First-principles data

La₂CeTh₄O₁₃ (P1)
functional: r2SCAN meta-GGA
D_calc: 8.30 g/cc
energy above the lowest-energy combination of other phases: 15 meV atom⁻¹
E_coh per atom: 7.61 eV atom⁻¹

Sc₆Si (P6₃/mmc)
functional: r2SCAN meta-GGA
D_calc: 3.04 g/cc
energy above the lowest-energy combination of other phases: 118 meV atom⁻¹
E_coh per atom: 4.31 eV atom⁻¹
DOS at the Fermi level: 0.70 per eV per atom

Co₃TeO₅ (P-1)
functional: r²SCAN+U+rVV10
D_calc: 6.08 g/cc
energy above the lowest-energy combination of other phases: 147 meV atom⁻¹

Bi3TeI3F4 (P3m1)
functional: r²SCAN+rVV10
D_calc: 6.54 g/cc
energy above the lowest-energy combination of other phases: 170 meV atom⁻¹
E_coh per atom: 2.97 eV atom⁻¹

Cu₂Mo₂Te₅ (P3)
functional: r²SCAN+rVV10
D_calc: 7.45 g/cc
energy above the lowest-energy combination of other phases: 40 meV atom⁻¹
E_coh per atom: 3.83 eV atom⁻¹
DOS at the Fermi level: 0.13 per eV per atom

Mn₇C (C2/m)
functional: r2SCAN meta-GGA
D_calc: 6.37 g/cc
energy above the lowest-energy combination of other phases: 35 meV atom⁻¹
E_coh per atom: 3.79 eV atom⁻¹
DOS at the Fermi level: 0.70 per eV per atom

Mo₂RhB₂ (Immm)
functional: r2SCAN meta-GGA
D_calc: 9.46 g/cc
E_coh per atom: 6.25 eV atom⁻¹
DOS at the Fermi level: 0.396 per eV per atom

KCo₃Ru₄O₁₂ (P-1), no spin
functional: r2SCAN meta-GGA
D_calc: 6.31 g/cc
E_coh per atom: 4.81 eV atom⁻¹
DOS at the Fermi level: 0.631 per eV per atom

TiSe₃ (P2₁/m)
functional: r²SCAN+rVV10
D_calc: 5.44 g/cc
E_coh per atom: 4.22 eV atom⁻¹

RuO(NO₃)₂ (P4bm)
functional: r²SCAN+rVV10
D_calc: 3.25 g/cc
energy above the lowest-energy combination of other phases: -9 meV atom⁻¹
E_coh per atom: 4.15 eV atom⁻¹

MoMn₂C (Pnma)
functional: r2SCAN meta-GGA
D_calc: 8.31 g/cc
energy above the lowest-energy combination of other phases: 139 meV atom⁻¹
E_coh per atom: 4.88 eV atom⁻¹
DOS at the Fermi level: 0.48 per eV per atom

Ni2Pd5Se4 (P21212)
functional: r2SCAN meta-GGA
D_calc: 8.77 g/cc
E_coh per atom: 3.85 eV atom⁻¹
DOS at the Fermi level: 0.531 per eV per atom

Be₃ScN₃ (P6₃/mmc)
functional: r2SCAN meta-GGA
D_calc: 3.33 g/cc
energy above the lowest-energy combination of other phases: 87 meV atom⁻¹
E_coh per atom: 5.66 eV atom⁻¹

Sr3SnOS4 (Cmc21)
functional: r2SCAN meta-GGA
D_calc: 3.95 g/cc
energy above the lowest-energy combination of other phases: 41 meV atom⁻¹
E_coh per atom: 4.60 eV atom⁻¹

Ti₂Ge₂O₅ (Pmma)
functional: r²SCAN+U
D_calc: 4.49 g/cc
energy above the lowest-energy combination of other phases: 80 meV atom⁻¹
DOS at the Fermi level: 0.03 per eV per atom

CaY₃H₆ (R-3m)
functional: r2SCAN meta-GGA
D_calc: 3.62 g/cc
energy above the lowest-energy combination of other phases: 54 meV atom⁻¹
E_coh per atom: 3.51 eV atom⁻¹
DOS at the Fermi level: 0.34 per eV per atom

Bi2RuO5 (P1)
functional: r²SCAN+rVV10
D_calc: 9.01 g/cc
energy above the lowest-energy combination of other phases: 37 meV atom⁻¹
E_coh per atom: 4.52 eV atom⁻¹
DOS at the Fermi level: 0.07 per eV per atom

Ca2Ag2SiO5 (C2)
functional: r2SCAN meta-GGA
D_calc: 4.35 g/cc
energy above the lowest-energy combination of other phases: 53 meV atom⁻¹
E_coh per atom: 5.20 eV atom⁻¹

InRhTiO₅ (P-1)
functional: r2SCAN meta-GGA
D_calc: 6.23 g/cc
energy above the lowest-energy combination of other phases: 48 meV atom⁻¹
E_coh per atom: 5.40 eV atom⁻¹

Fe2SiO4 (Fddd)
functional: r2SCAN meta-GGA
D_calc: 4.48 g/cc
energy above the lowest-energy combination of other phases: 160 meV atom⁻¹
E_coh per atom: 5.58 eV atom⁻¹
experiment: Fe2SiO4 (fayalite (olivine), Pnma): density = 4.39 g/cm³

Ho₂CrO₂S₄ (P2₁/c)
functional: r²SCAN+rVV10
D_calc: 6.21 g/cc
energy above the lowest-energy combination of other phases: 61 meV atom⁻¹
DOS at the Fermi level: 0.07 per eV per atom

Bi₂FeO₅ (P-1)
functional: r²SCAN+U+rVV10
D_calc: 8.69 g/cc
energy above the lowest-energy combination of other phases: 58 meV atom⁻¹

Au₂IrWSe₆ (P2₁/m), no spin
functional: r²SCAN+rVV10
D_calc: 8.87 g/cc
E_coh per atom: 4.24 eV atom⁻¹
DOS at the Fermi level: 0.171 per eV per atom

HfVPd₆ (Fm-3m)
functional: r2SCAN meta-GGA
D_calc: 11.82 g/cc
E_coh per atom: 5.03 eV atom⁻¹
DOS at the Fermi level: 0.365 per eV per atom

(NO₂)Zr₂(AsO₄)F₆ (I4₁md)
functional: r2SCAN meta-GGA
D_calc: 2.18 g/cc
E_coh per atom: 5.05 eV atom⁻¹

MoTcP₂ (P-6m2)
functional: r2SCAN meta-GGA
D_calc: 7.49 g/cc
E_coh per atom: 5.29 eV atom⁻¹
DOS at the Fermi level: 0.419 per eV per atom

Mn₃(P₂S₆)S (P3m1)
functional: r²SCAN+rVV10
D_calc: 2.82 g/cc
energy above the lowest-energy combination of other phases: 147 meV atom⁻¹
E_coh per atom: 3.85 eV atom⁻¹

SrLa₃SbSe₄ (C2/c)
functional: r2SCAN meta-GGA
D_calc: 5.70 g/cc
E_coh per atom: 4.97 eV atom⁻¹

Ba3Sc2P4 (I41/acd)
functional: r2SCAN meta-GGA
D_calc: 3.74 g/cc
energy above the lowest-energy combination of other phases: 94 meV atom⁻¹
E_coh per atom: 4.44 eV atom⁻¹

La2NiO5 (P21/m)
functional: r²SCAN+U
D_calc: 5.74 g/cc
energy above the lowest-energy combination of other phases: 241 meV atom⁻¹

Sr₂MgIn₂N₄ (C2/m)
functional: r2SCAN meta-GGA
D_calc: 5.43 g/cc
energy above the lowest-energy combination of other phases: 71 meV atom⁻¹
E_coh per atom: 3.81 eV atom⁻¹
DOS at the Fermi level: 0.01 per eV per atom

LaAlO₃ (P-1)
functional: r2SCAN meta-GGA
D_calc: 4.67 g/cc
energy above the lowest-energy combination of other phases: 99 meV atom⁻¹
E_coh per atom: 6.73 eV atom⁻¹
experiment: LaAlO3 (pseudocubic perovskite, R-3c): density = 6.51 g/cm³ (single crystal, 298 K)